Q: What does r2SCAN+rVV10 give for NH2 adsorbed on amorphous Si2N2O with 1.7 NH2, 3.4 OH and 3.4 NH per nm² (coverage 0.85 per nm², intact) (remark: one small patch, and a learned potential made the glass; the surface is metastable, as it has a lower form; a bond of the surface opens)?
A: The surface deformation energy is 4.27 eV, the adsorbate strain energy (distortion/interaction analysis) is 0.06 eV, the adsorbate-surface interaction energy relative to the deformed fragments is -5.81 eV, the adsorption energy contribution from nonlocal vdW correlation is -0.13 eV, the ΔE_ZPE on adsorption is 0.20 eV and the highest harmonic vibrational frequency of the adsorbate is 3641 cm⁻¹.

Q: What does scalar-relativistic LDA give for a two-atom system of uncharged N and Sn in free space (lowest electronic state found, relative to the separate atoms) (remark: not checked against measurements)?
A: The pair potential V(r) at r = 0.15 Å is 11415.3 eV, the pair potential V(r) at r = 0.2 Å is 6639.6 eV, the pair potential V(r) at r = 0.25 Å is 4118.3 eV, the pair potential V(r) at r = 0.3 Å is 2695.8 eV, the pair potential V(r) at r = 0.35 Å is 1859.3 eV and the pair potential V(r) at r = 0.4 Å is 1338.1 eV.

Task: estimate the B2GP-PLYP-D3(BJ)//ωB97X-D3(BJ) result for the gas-phase dissociative electron attachment e⁻ + MgCl(NCO) → MgCl + NCO⁻ (remark: not checked against measurements).
Answer: thermodynamic threshold energy at 0 K 1.20 eV

Task: estimate the r2SCAN+rVV10 result for rutile-type TiO₂ with 2 substitutional Al on the Ti sublattice and 1 vacancy on the O sublattice per 16-formula-unit cell (lowest arrangement found, (110) film at -1% biaxial strain, space group Fmm2, the ideal rutile cell's axes a ≤ b) (remark: not checked against measurements; the rutile cell can't hold a distortion that may lower it; functionals disagree on how polar it is; for one orientation of the dopants; undoped rutile TiO2 comes out much too soft; includes local shifts around the defects).
Answer: mean Ti polar displacement along the a axis 0.023 Å, average polar shift of Ti in the b direction 0.023 Å and average polar displacement of Ti along c 0.000 Å

Task: estimate the rev-vdW-DF2 result for the formation of SiI₂* and Me-amd* from SiI₂N(C(CH₃)(NCH₃))(CH₃)* on the Si-terminated (011) facet of RhSi in the MnP structure (indexed with b < a < c) (Me-amd: N,N'-dimethylacetamidinate) (remark: not checked against measurements).
Answer: reaction energy with each species adsorbed separately -0.25 eV

Task: estimate the HSE06 ΔSCF on r2SCAN+rVV10 geometries result for a C atom (in a molecule with no bond to the surface; bonded to 3 H and Si; C-Si 1.84 Å) of intact adsorbed SiMe3Cl on amorphous Al₂O₃ with 7.2 OH groups/nm² (coverage 0.90 per nm²) (remark: its lab check passed, but had no case like this; one small patch, and a learned potential made the glass; the surface is metastable, as it has a lower form; at best metastable, as a reacted form is lower).
Answer: C 1s XPS peak position on a binding-energy scale zeroed at the adsorbate-free surface's vacuum level and calibrated with one measured line 288.58 eV

Task: estimate the scalar-relativistic ωB97M-V result for a two-atom system of uncharged Sc and Ni in free space (lowest electronic state found, relative to the separate atoms) (remark: not checked against measurements).
Answer: pair potential V(r) at r = 1.1 Å 35.89 eV, pair potential V(r) at r = 1.2 Å 20.56 eV, pair potential V(r) at r = 1.3 Å 11.31 eV, pair potential V(r) at r = 1.4 Å 5.821 eV, pair potential V(r) at r = 1.5 Å 2.654 eV and pair potential V(r) at r = 1.6 Å 0.854 eV

Q: What does rev-vdW-DF2 give for Ti(CH3CH(CH3)O)4(NH3) adsorbed on N/Ti-terminated TiN(100)?
A: The Bader net charge Q_ads is -0.84 e, the work-function difference between the surface with and without the adsorbate, one adsorbate per 1.34 nm² is -1.17 eV and the highest harmonic wavenumber of the adsorbate is 3463 cm⁻¹.